Calculated properties

[PBEsol ΔSCF on r2SCAN+rVV10 geometries] a-SiO₂ with OH coverage of 4.1 nm⁻², C atom (in C12H34N4Zr; bonded to 2 H, N and C; one of 4 alike) of reacted Zr(NEtMe)4 (turned into C12H34N4Zr (with H2 from the slab, on O)), adsorbed at a surface density of 0.69 × 10¹⁴ per cm² (remark: not checked against measurements; one small patch, and a learned potential made the glass; the surface is metastable, as it has a lower form; other products may be lower): core-level C 1s binding-energy shift (relative to C bonded to 2 H, N and C in gaseous Zr(NEtMe)4) = 0.63 eV